Calculated properties

bct In(101) on top of orthorhombic PtSi(011) / r²SCAN+rVV10 / ideal work of separation: 1.57 J m⁻² / smallest cross-interface atomic separation: 2.64 Å / contact potential difference (CPD): -1.05 eV
Fm-3m NbC(100) on P-3m1 AgScSe2(10-10) / r²SCAN+rVV10 (remark: this method failed a lab check: work of separation) / ideal work of separation: 0.88 J m⁻²
hexagonal NbB2(10-11) on top of cubic BaNbO3(100) / r²SCAN+rVV10 / ideal work of separation: 1.94 J m⁻² / smallest cross-interface atomic separation: 2.20 Å / contact potential difference (CPD): 2.02 eV
Fm-3m SrS(100) on I-42d AgGaS2(101) / r²SCAN+rVV10 / ideal work of separation: 0.58 J m⁻² / smallest cross-interface atomic separation: 2.49 Å / interface dipole potential: -1.57 eV
3C-Ag(110) on top of body-centered cubic Ta(110) / r²SCAN+rVV10 / ideal work of separation: 3.09 J m⁻² / smallest cross-interface atomic separation: 2.73 Å / contact potential difference (CPD): -0.73 eV
tetragonal Nb3Si2(100) on top of MAX-phase V2GaC(0001) / r²SCAN+rVV10 / ideal work of separation: 4.38 J m⁻² / smallest cross-interface atomic separation: 2.34 Å / contact potential difference (CPD): -1.43 eV
Fm-3m InTe(111) on P-3m1 SnSe2(0001) / r²SCAN+rVV10 (remark: this method failed a lab check: work of separation) / ideal work of separation: 0.61 J m⁻²
F-43m InP(110) on I-42m Cu2CdGeTe4(001) / r²SCAN+rVV10 / ideal work of separation: 0.55 J m⁻² / smallest cross-interface atomic separation: 2.21 Å / interface dipole potential: -0.05 eV
C49 ZrSi2(010) on top of cubic V3Si(100) / r²SCAN+rVV10 / ideal work of separation: 4.68 J m⁻² / smallest cross-interface atomic separation: 2.31 Å / contact potential difference (CPD): 1.68 eV
cubic LaSe(100) on top of hexagonal perovskite Ba5Nb4O15(0001) / r²SCAN+rVV10 (remark: this method failed a lab check: work of separation) / ideal work of separation: 1.10 J m⁻²
cubic ZrB12(100) on top of NaCl-type ThP(100) / r²SCAN+rVV10 / ideal work of separation: 2.29 J m⁻² / smallest cross-interface atomic separation: 1.97 Å / contact potential difference (CPD): 1.99 eV
quartz-type AlAsO4(0001) on top of trigonal Ho2O2Se(0001) / r²SCAN+rVV10 / ideal work of separation: 1.28 J m⁻² / smallest cross-interface atomic separation: 1.73 Å / interface dipole potential: 0.56 eV
Cmc21 Y3GaO6(110) on P42/mnm ZnF2(101) / r²SCAN+rVV10 / ideal work of separation: 1.17 J m⁻² / smallest cross-interface atomic separation: 1.90 Å / interface dipole potential: -1.07 eV
P-3m1 MgAl2C2(10-11) on Pnma Sr2Si(001) / r²SCAN+rVV10 / ideal work of separation: 0.96 J m⁻² / smallest cross-interface atomic separation: 2.68 Å / interface dipole potential: 0.72 eV
rhombohedral BaSnF6(10-10) on top of tetragonal Ba3SiO5(001) / r²SCAN+rVV10 / ideal work of separation: 0.76 J m⁻² / smallest cross-interface atomic separation: 2.35 Å / interface dipole potential: 2.21 eV
Al3Sc(111) on TiSi2(010) (C54 structure) / r²SCAN+rVV10 / ideal work of separation: 2.64 J m⁻² / effective work of adhesion min(W_sep, 2γ_metal): 2.64 J m⁻² / wetting angle: 41 ° / separation between the metal and substrate slabs: 1.88 Å
tetragonal Mo2N(101) on top of orthorhombic ScAlN2(100) [wurtzite (11-20)] / r²SCAN+rVV10 (remark: this method failed a lab check: work of separation) / ideal work of separation: 3.32 J m⁻²
P63/mmc Hf(10-11) on P-4m2 AlInP2(100) [zincblende (110)] / r²SCAN+rVV10 (remark: this method failed a lab check: work of separation) / ideal work of separation: 2.62 J m⁻²
Ti(0001) on LaOBr(001) (matlockite structure) / r²SCAN+rVV10 (remark: this method failed a lab check: a work of adhesion's change between two substrates) / ideal work of separation: 0.81 J m⁻² / effective work of adhesion min(W_sep, 2γ_metal): 0.81 J m⁻² / wetting angle: 132 °
tetragonal Nb3Si(100) on top of tetragonal Hf3Si2(100) / r²SCAN+rVV10 / ideal work of separation: 4.03 J m⁻² / smallest cross-interface atomic separation: 2.54 Å / contact potential difference (CPD): 0.24 eV
orthorhombic La2TiO5(001) on top of cubic PbSe(110) / r²SCAN+rVV10 / ideal work of separation: 0.63 J m⁻² / smallest cross-interface atomic separation: 2.30 Å / interface dipole potential: -1.05 eV
tetragonal PdS(110) on top of cubic Li2AgSb(110) / r²SCAN+rVV10 / ideal work of separation: 1.26 J m⁻² / smallest cross-interface atomic separation: 2.39 Å / interface dipole potential: 1.74 eV
layered hexagonal MgMoN2(0001) on top of hexagonal BN(0001) / r²SCAN+rVV10 / ideal work of separation: 0.18 J m⁻² / smallest cross-interface atomic separation: 2.66 Å / interface dipole potential: 1.50 eV
tetragonal YSi2(001) on top of monoclinic InGa3N4(010) [wurtzite (11-20)] / r²SCAN+rVV10 (remark: this method failed a lab check: work of separation) / ideal work of separation: 2.04 J m⁻²